## [MoO₃(C₉H₆NO)(H₂O)]⁻(aq), octahedral, singlet, ligand bound by 1 phenolic O and 1 ring N; ligand, in any protonation state: 8-hydroxyquinolinate
ωB97M-V/SMD//B3LYP-D4 with 12 explicit outer waters results
total IAO charge on the outer water molecules: -0.27 e

## aqueous [Si(C6H4O2)2(OH)2]²⁻, octahedral, singlet, ligand bound by 4 phenolic O; ligand, in any protonation state: catecholate
ωB97M-V/SMD//B3LYP-D4 with 12 explicit outer waters results
total IAO charge on the outer water molecules: -0.59 e

## aqueous [La(C2O4)(H2O)6]⁺, dodecahedral, singlet, ligand bound by 2 carboxyl O; ligand, in any protonation state: oxalate
ωB97M-V/SMD//B3LYP-D4 with 12 explicit outer waters results
total IAO charge on the outer water molecules: 0.44 e

## [MoO₃(C₂H₃NO₂)]²⁻(aq), trigonal bipyramidal, singlet, ligand bound by 1 O on N and 1 carbonyl O; ligand, in any protonation state: acetohydroxamate
ωB97M-V/SMD//B3LYP-D4 with 12 explicit outer waters results
total IAO charge on the outer water molecules: -0.53 e

## aqueous [Si(C6H4O2)2(OH)]⁻, trigonal bipyramidal, singlet, ligand bound by 4 phenolic O; ligand, in any protonation state: catecholate
ωB97M-V/SMD//B3LYP-D4 with 12 explicit outer waters results
total IAO charge on the outer water molecules: -0.20 e

## [SeO₂(OH)₂] in aqueous solution, singlet, tetrahedral structure
ωB97M-V/SMD//B3LYP-D4 with 12 explicit outer waters results
remark: a structure keeps a stray imaginary mode; a species often fell apart among outer waters
total IAO charge on the outer water molecules: 0.28 e

## aqueous [SbCl6]⁻, octahedral, singlet
ωB97M-V/SMD//B3LYP-D4 with 12 explicit outer waters results
total IAO charge on the outer water molecules: -0.12 e

## [TiO(C₃H₂O₄)(H₂O)₃] in aqueous solution, octahedral, singlet, ligand bound by 2 carboxyl O; ligand, in any protonation state: malonate
ωB97M-V/SMD//B3LYP-D4 with 12 explicit outer waters results
total IAO charge on the outer water molecules: 0.22 e

## [Zn(C₆H₄NO₂)(H₂O)₄]+ (solvent: water), octahedral, singlet, ligand bound by 1 carboxyl O and 1 ring N; ligand, in any protonation state: picolinate
ωB97M-V/SMD//B3LYP-D4 with 12 explicit outer waters results
total IAO charge on the outer water molecules: 0.28 e

## [SbF₅(OH)]⁻(aq), octahedral structure, 2S + 1 = 1
ωB97M-V/SMD//B3LYP-D4 with 12 explicit outer waters results
total IAO charge on the outer water molecules: -0.05 e

## [ReO₃F(OH)]⁻(aq), trigonal bipyramidal, S = 0
ωB97M-V/SMD//B3LYP-D4 with 12 explicit outer waters results
total IAO charge on the outer water molecules: -0.14 e

## aqueous [Ge(HO2)3(OH)3]²⁻, octahedral, singlet, ligand bound by 3 O, protonated at O ×3; ligand, in any protonation state: peroxide
ωB97M-V/SMD//B3LYP-D4 with 12 explicit outer waters results
total IAO charge on the outer water molecules: -0.59 e

## [Ni(C₂H₂N₃)(H₂O)₅]+ (solvent: water), octahedral, triplet, ligand bound by 1 ring N; ligand, in any protonation state: 1,2,4-triazole
ωB97M-V/SMD//B3LYP-D4 with 12 explicit outer waters results
total IAO charge on the outer water molecules: 0.26 e

## [TeO₂F(OH)₃]²⁻(aq), octahedral structure, 2S + 1 = 1
ωB97M-V/SMD//B3LYP-D4 with 12 explicit outer waters results
total IAO charge on the outer water molecules: -0.58 e

## [Ce(O₂)(H₂O)₆]²⁺ in aqueous solution, dodecahedral, singlet, ligand bound by 2 O; ligand, in any protonation state: peroxide
ωB97M-V/SMD//B3LYP-D4 with 12 explicit outer waters results
total IAO charge on the outer water molecules: 0.57 e

## [Co(C₃H₃N₂)(H₂O)₅]²⁺ in aqueous solution, octahedral, quintet, ligand bound by 1 ring N; ligand, in any protonation state: imidazole
ωB97M-V/SMD//B3LYP-D4 with 12 explicit outer waters results
remark: a ligand is largely a radical, so the oxidation state is only formal
total IAO charge on the outer water molecules: 0.49 e

## aqueous [Co(C6H4N3)(H2O)5]⁺, octahedral, quartet, ligand bound by 1 ring N; ligand, in any protonation state: benzotriazole
ωB97M-V/SMD//B3LYP-D4 with 12 explicit outer waters results
total IAO charge on the outer water molecules: 0.23 e

## aqueous [Au(NH3)(H2O)3]³⁺, square planar, singlet
ωB97M-V/SMD//B3LYP-D4 with 12 explicit outer waters results
total IAO charge on the outer water molecules: 0.94 e

## aqueous [Zn(C6H5O7)(OH)(H2O)]²⁻, trigonal bipyramidal, singlet, ligand bound by 1 alcohol OH and 2 carboxyl O, protonated at coordinated alcohol O; ligand, in any protonation state: citrate
ωB97M-V/SMD//B3LYP-D4 with 12 explicit outer waters results
total IAO charge on the outer water molecules: -0.64 e

## [RuF₄(H₂O)₂] in aqueous solution, S = 1 state in an octahedral environment
ωB97M-V/SMD//B3LYP-D4 with 12 explicit outer waters results
total IAO charge on the outer water molecules: 0.33 e

## [Fe(NO₃)(H₂O)₅]²⁺ in aqueous solution, pentagonal bipyramidal, sextet, ligand bound by 2 O; ligand, in any protonation state: nitrate
ωB97M-V/SMD//B3LYP-D4 with 12 explicit outer waters results
total IAO charge on the outer water molecules: 0.87 e

## [Cu(C₆H₅O₇)(OH)(H₂O)]²⁻(aq), square pyramidal, doublet, ligand bound by 1 alcohol OH and 2 carboxyl O, protonated at coordinated alcohol O; ligand, in any protonation state: citrate
ωB97M-V/SMD//B3LYP-D4 with 12 explicit outer waters results
total IAO charge on the outer water molecules: -0.58 e

## aqueous [MoO2(C2O4)(H2O)2], octahedral, singlet, ligand bound by 2 carboxyl O; ligand, in any protonation state: oxalate
ωB97M-V/SMD//B3LYP-D4 with 12 explicit outer waters results
total IAO charge on the outer water molecules: 0.32 e

## [CrF₄(OH)(H₂O)]²⁻(aq), octahedral structure, 2S + 1 = 4
ωB97M-V/SMD//B3LYP-D4 with 12 explicit outer waters results
total IAO charge on the outer water molecules: -0.50 e